Calculated properties

Task: estimate the rev-vdW-DF2 result for an ordered monolayer of the phosphonic acid C11H25O3P (R-PO(OH)2 → RPO3H* + H*, R = undecyl, H* on a surface anion) on clean GaN(101̄0) (4.06 molecules/nm², 2 per cell) (remark: this kind of calculation missed its lab check; such tilts were far too large; protons moved, so the layer isn't quite the equation's product).
Answer: average tail tilt angle from the surface normal 43 degrees

Q: What does rev-vdW-DF2 give for an ordered monolayer of the thiol C12H10S (R-SH → RS* + ½ H2, R = biphenyl-4-yl) on unmodified rhodium (111) (4.02 molecules/nm², 2 per cell) (remark: this kind of calculation missed its lab check; such tilts were far too large)?
A: The average tail tilt angle from the surface normal is 35 degrees.

Task: estimate the rev-vdW-DF2 result for an ordered monolayer of the carboxylic acid C12H25NO2 (R-COOH → RCOO* + ½ H2, R = 11-aminoundecyl) on unmodified silver (111) (5.56 molecules/nm², 2 per cell) (remark: this kind of calculation missed its lab check; such tilts were far too large).
Answer: average tail tilt angle from the surface normal 27 degrees

Q: What does rev-vdW-DF2 give for an ordered monolayer of the carboxylic acid C5H10O2 (R-COOH → RCOO* + H*, R = butyl, H* on a surface anion) on uncoated beta-Ga₂O₃(010) (2.91 molecules/nm², 2 per cell) (remark: this kind of calculation missed its lab check; such tilts were far too large)?
A: The average tail tilt angle from the surface normal is 84 degrees.

Q: What does rev-vdW-DF2 give for an ordered monolayer of the phosphonic acid C8H19O3P (R-PO(OH)2 → RPO3H* + ½ H2, R = octyl) on pristine Ta-terminated θ-TaN (0001) surface (3.84 molecules/nm², 2 per cell) (remark: this kind of calculation missed its lab check; such tilts were far too large; a head's P has sunk onto the metal, so it's no plain phosphonate; a packing that reacted further is lower, so the layer may not last; a proton has passed between the heads, so the equation gives their average form)?
A: The average tail tilt angle from the surface normal is 47 degrees.

Task: estimate the rev-vdW-DF2 result for an ordered monolayer of the sulfonic acid C8H18O3S (R-SO3H → RSO3* + H*, R = octyl, H* on a surface anion) on uncovered (101̄0) surface of hexagonal wurtzite-type ZnO (2.39 molecules/nm², 2 per cell) (remark: this kind of calculation missed its lab check; such tilts were far too large).
Answer: average tail tilt angle from the surface normal 61.5 degrees

Q: What does rev-vdW-DF2 give for an ordered monolayer of the thiol C6H5F9S (R-SH → RS* + ½ H2, R = 1H,1H,2H,2H-perfluorohexyl) on clean TiN(100) (3.74 molecules/nm², 2 per cell) (remark: this kind of calculation missed its lab check; such tilts were far too large)?
A: The average tail tilt angle from the surface normal is 29 degrees.

Q: What does rev-vdW-DF2 give for an ordered monolayer of the aminosilane C10H17NSi (O-H* + R-SiMe2(NMe2) → O-SiMe2R* + HNMe2, R = phenyl) on hydroxylated (11̄02) surface of α-Al₂O₃, with 4.1 terminal and 4.1 bridging OH per square nanometre (2.74 molecules/nm², 2 per cell) (remark: this kind of calculation missed its lab check; such tilts were far too large)?
A: The average tail tilt angle from the surface normal is 42.5 degrees.

Q: What does rev-vdW-DF2 give for an ordered monolayer of the carboxylic acid C7H6O2 (R-COOH → RCOO* + ½ H2, R = phenyl) on unmodified rhenium (0001) (3.81 molecules/nm², 2 per cell) (remark: this kind of calculation missed its lab check; such tilts were far too large; a ring has leant over, and binds through its carbons)?
A: The average tail tilt angle from the surface normal is 40.5 degrees.

Task: estimate the rev-vdW-DF2 result for an ordered monolayer of the phosphonic acid C11H25O4P (R-PO(OH)2 → RPO3H* + ½ H2, R = 11-hydroxyundecyl) on unmodified tantalum (110) (3.72 molecules/nm², 2 per cell) (remark: this kind of calculation missed its lab check; such tilts were far too large).
Answer: average tail tilt angle from the surface normal 50.5 degrees

Task: estimate the rev-vdW-DF2 result for an ordered monolayer of the phosphonic acid C18H39O3P (R-PO(OH)2 → RPO3H* + ½ H2, R = octadecyl) on clean tetragonal W₂N(001) with the β-Mo₂N structure (3.64 molecules/nm², 2 per cell) (remark: this kind of calculation missed its lab check; such tilts were far too large).
Answer: average tail tilt angle from the surface normal 52.5 degrees

Q: What does rev-vdW-DF2 give for an ordered monolayer of the sulfonic acid C4H10O3S (R-SO3H → RSO3* + H*, R = butyl, H* on a surface anion) on bare tetragonal SrTiO3(001), SrO-ended (4.95 molecules per nm², 3 per cell) (remark: this kind of calculation missed its lab check; such tilts were far too large)?
A: The average tail tilt angle from the surface normal is 28 degrees.

Q: What does rev-vdW-DF2 give for an ordered monolayer of the alkyne C8H6 (R-C≡CH → RCC* + ½ H2, R = phenyl) on unmodified copper (100) (3.94 molecules/nm², 2 per cell) (remark: this kind of calculation missed its lab check; such tilts were far too large)?
A: The average tail tilt angle from the surface normal is 30.5 degrees.

Task: estimate the rev-vdW-DF2 result for an ordered monolayer of the phosphonic acid C11H25O3P (R-PO(OH)2 → RPO3H* + ½ H2, R = undecyl) on clean NiAl(110) (3.46 molecules/nm², 2 per cell) (remark: this kind of calculation missed its lab check; such tilts were far too large).
Answer: average tail tilt angle from the surface normal 49 degrees

Q: What does rev-vdW-DF2 give for an ordered monolayer of the amine C18H39N (R-NH2 → RNH2*, R = octadecyl) on bare WC(0001), ending in W (5.47 molecules/nm², 2 per cell) (remark: this kind of calculation missed its lab check; such tilts were far too large)?
A: The average tail tilt angle from the surface normal is 15 degrees.

Task: estimate the rev-vdW-DF2 result for an ordered monolayer of the silanetriol C18H40O3Si (O-H* + R-Si(OH)3 → O-Si(OH)2R* + H2O, R = octadecyl) on hydroxylated rutile SnO2(110), with 4.7 terminal OH and 4.7 bridging OH per nm² (4.66 molecules/nm², 2 per cell) (remark: this kind of calculation missed its lab check; sensitive to the slab's thickness; such tilts were far too large; the silanes aren't cross-linked).
Answer: average tail tilt angle from the surface normal 37 degrees

Task: estimate the rev-vdW-DF2 result for an ordered monolayer of C6H6O (R-OH → RO* + H*, R = phenyl, H* on a surface anion) on clean MgO(100) (3.25 molecules/nm², 2 per cell) (remark: this kind of calculation missed its lab check; such tilts were far too large; protons moved, so the layer isn't quite the equation's product).
Answer: average tail tilt angle from the surface normal 57 degrees

Q: What does rev-vdW-DF2 give for an ordered monolayer of the phosphonic acid C7H9O3P (R-PO(OH)2 → RPO3H* + ½ H2, R = benzyl) on unmodified iridium (111) (4.49 molecules/nm², 2 per cell) (remark: this kind of calculation missed its lab check; such tilts were far too large)?
A: The average tail tilt angle from the surface normal is 48.5 degrees.

Q: What does rev-vdW-DF2 give for an ordered monolayer of the silanetriol C7H10O3Si (O-H* + R-Si(OH)3 → O-Si(OH)2R* + H2O, R = benzyl) on (0001)-oriented β-Si₃N₄ functionalized with OH (6.0 nm⁻²) and NH (6.0 nm⁻²) (4 molecules/nm², 2 per cell) (remark: this kind of calculation missed its lab check; such tilts were far too large; the silanes aren't cross-linked)?
A: The average tail tilt angle from the surface normal is 29 degrees.

Task: estimate the rev-vdW-DF2 result for an ordered monolayer of the sulfonic acid C6H6O3S (R-SO3H → RSO3* + ½ H2, R = phenyl) on unmodified gold (111) (3.92 molecules/nm², 2 per cell) (remark: this kind of calculation missed its lab check; such tilts were far too large; without the herringbone reconstruction).
Answer: average tail tilt angle from the surface normal 1 degrees

Q: What does rev-vdW-DF2 give for an ordered monolayer of the phosphonic acid C12H11O3P (R-PO(OH)2 → RPO3H* + ½ H2, R = biphenyl-4-yl) on unmodified ruthenium (0001) (3.97 molecules/nm², 2 per cell) (remark: this kind of calculation missed its lab check; such tilts were far too large)?
A: The average tail tilt angle from the surface normal is 17 degrees.

Q: What does rev-vdW-DF2 give for an ordered monolayer of the amine C10H6F17N (R-NH2 → RNH2*, R = 1H,1H,2H,2H-perfluorodecyl) on bare CoSi2(111), ending in a Si-Co-Si trilayer (2.34 molecules/nm², 2 per cell) (remark: this kind of calculation missed its lab check; such tilts were far too large)?
A: The average tail tilt angle from the surface normal is 53.5 degrees.